Simulation summary

Formula & Symmetry & Case & Functional & CBM depth below vacuum [eV] \\
\hline
InGaNAs & P3m1 & (11-20)-oriented surface, d$_{slab}$ = 5.6 Å & DFT-LDA & 4.91 \\
GeCrTe$_3$ & R-3 & nanosheet, layer count 1 & DFT-LDA & 4.87 \\
hafnium oxide (HfO$_2$) & - & film, in (100) orientation,, with a thickness of about 9 Å & DFT-LDA & 2.38 \\
GeSiCSn & R3m & (11-20)-oriented surface, d$_{slab}$ = 7.5 Å & DFT (PBE) & 4.22 \\